{"formula": "orthorhombic Ag2Te (silver telluride)", "sg": "Pmmn", "xc": "r2SCAN", "reflectance (λ = 450 nm) [%]": 38, "reflectance (λ = 550 nm) [%]": 38, "reflectance (λ = 633 nm) [%]": 39, "reflectance (λ = 650 nm) [%]": 39}
{"formula": "monoclinic intermetallic Sr2Au2Al3", "sg": "C2/m", "xc": "r2SCAN", "reflectance (λ = 450 nm) [%]": 53, "reflectance (λ = 550 nm) [%]": 53, "reflectance (λ = 633 nm) [%]": 57, "reflectance (λ = 650 nm) [%]": 57}
{"formula": "VNi2Ir8", "sg": "C2/m", "xc": "r2SCAN", "reflectance (λ = 450 nm) [%]": 71, "reflectance (λ = 550 nm) [%]": 73, "reflectance (λ = 633 nm) [%]": 74, "reflectance (λ = 650 nm) [%]": 74}
{"formula": "cubic ordered Hf0.5Zr0.5Co", "sg": "Fm-3m", "xc": "r2SCAN", "reflectance (λ = 450 nm) [%]": 50, "reflectance (λ = 550 nm) [%]": 44, "reflectance (λ = 633 nm) [%]": 44, "reflectance (λ = 650 nm) [%]": 44}